Formula, Symmetry, Theory, Permittivity at 633 nm (ε1), Permittivity at 633 nm (ε2)
famatinite Cu3SbS4, I-42m, r2SCAN, 6.9, 5.7
Al3Ca2Cu, "P6_3/mmc, #194", r2SCAN, 0.99, 16
Ga9LaPd3, "C2/m, #12", r2SCAN, -12, 29
Ni4Ge3Te, Pmm2, r2SCAN, -6.6, 16
B2Ga2Nb3Ta, "P3m1, #156", r2SCAN, 6.8, 18
Ca3IrAg, Fmmm, r2SCAN, -5.4, 12
InIrPdY, "F-43m, #216", r2SCAN, -4.0, 9.6
Au5BiGe, "P4/mmm, #123", r2SCAN, -10, 24